r2SCAN+rVV10//rev-vdW-DF2 run on C2H4* → CH2CH* + H* on Al/Cu-terminated η2-CuAl(001) (axes b < c < a) (remark: the same calculation in rev-vdW-DF2 missed its lab check) finished: activation energy from the adsorbed reactant = 1.40 eV, TS energy vs. gas-phase reactant = 0.03 eV
rev-vdW-DF2 run on decomposition of surface-bound HCOOH to surface-bound CHOH and O on Mo(321) with 3.0 coadsorbed (CH3)3CN per nm², 1.67 nm² cell (remark: this method missed its lab check on clean surfaces' barriers; the layer rearranges into a lower form than its reference; the layer has a lower arrangement that the search missed; counts from the reactant's rearranged layer; the search may have missed a lower arrangement of the layer) finished: activation energy from the adsorbed reactant = 0.33 eV, reverse barrier referenced to the products adsorbed separately = 1.53 eV
RPBE//rev-vdW-DF2 run on reaction Ir(MeCp)(chd)* → Ir(MeCp)* + chd* on Ir(211) precovered with 1.6 (MeCp) per nm², 1.82 nm² cell, chd: 1,3-cyclohexadiene (remark: an adsorbate's ring lies on the surface, and has nearly left its metal; the reactant is unbound in this method, so this means little) finished: activation energy from the adsorbed reactant = 1.02 eV
RPBE//rev-vdW-DF2 run on reaction Ni(CH2CHCH2)(Cp)* → Ni(Cp)* + CH2CHCH2* on Ni/Si-terminated NiSi(111) precovered with 1.7 CH2CHCH2 per nm², 1.16 nm² cell (remark: only an estimate, as no saddle converged) finished: activation energy from the adsorbed reactant = 0.38 eV, TS energy vs. gas-phase reactant = 0.11 eV
optB88-vdW//rev-vdW-DF2 run on step Rh(acac)3* → Rh(CH3C(O)CHC(CH2)O)(acac)2* + H* on the (211) face of rhodium precovered by 4.5 Si atoms per nm², 1.78 nm² cell, acac: acetylacetonate (remark: the same calculation in rev-vdW-DF2 missed its lab check on clean surfaces' barriers) finished: activation energy from the adsorbed reactant = 0.66 eV, TS energy vs. gas-phase reactant = -2.19 eV, ΔE_TS relative to the clean surface (gas-phase reference for both) = 0.17 eV
r2SCAN+rVV10//rev-vdW-DF2 run on breakdown of SiIOCH(CH3)2 already adsorbed on Si/Ti-terminated Ti5Si3(0001) into CH3CH(CH3)O* and SiI* (remark: the same calculation in rev-vdW-DF2 missed its lab check; run without spin, with rev-vdW-DF2's change with spin added; the program warned about an electronic state; the barrier may be too low, as DFT didn't follow the whole path) finished: activation energy from the adsorbed reactant = 0.63 eV
optB88-vdW//rev-vdW-DF2 run on *Al(N(CH3)2)3F → *Al(N(CH3)2)3 + *F on RuAl(110) (Al/Ru termination) (remark: the same calculation in rev-vdW-DF2 missed its lab check; a much lower path may exist) finished: activation energy from the adsorbed reactant = 1.16 eV
RPBE//rev-vdW-DF2 run on the reaction CoCp(CO)2* → Co(CO)2* + (Cp)* on Si-terminated CoSi2(111) precovered with 5.4 CH3 per nm², 1.49 nm² cell (remark: the surface itself rearranges; DFT didn't follow the whole path; the reactant is unbound in this method, so this means little) finished: activation energy from the adsorbed reactant = 0.15 eV
rev-vdW-DF2 run on reaction Hf(NH2)Cp2Cl2* → Hf(NH2)Cp2Cl* + Cl* on Hf/N-terminated HfN(100) (remark: this method missed its lab check; an adsorbate's ring lies on the surface, and has nearly left its metal) finished: activation energy from the adsorbed reactant = 0.49 eV
rev-vdW-DF2 run on Al–N(CH3)2 bond cleavage in Al(N(CH3)2)2Cl* giving Al(N(CH3)2)Cl* + N(CH3)2* on the Al termination of NiAl(100) (remark: this method missed its lab check) finished: activation energy from the adsorbed reactant = 0.84 eV, TS energy vs. gas-phase reactant = -2.73 eV
rev-vdW-DF2 run on reaction Ru(CH2CHCHCH2)(PhEt)* → Ru(PhEt)* + CH2CHCHCH2* on Ru(10-15) precovered with 1.2 PhEt per nm², 1.69 nm² cell, PhEt: ethylbenzene (remark: this method missed its lab check on clean surfaces' barriers; an adsorbate's ring lies on the surface, and has nearly left its metal; the barrier may be too high, as the path starts above the reactants' lowest state; the saddle has no imaginary mode on a rigid slab) finished: activation energy from the adsorbed reactant = 0.77 eV
rev-vdW-DF2 run on elementary step cyclo[CH2CH2CHCHCH]* → c-C5H6* + H* on the aluminum-terminated Ni2Al3(10-11) surface (remark: this method missed its lab check) finished: activation energy from the adsorbed reactant = 1.11 eV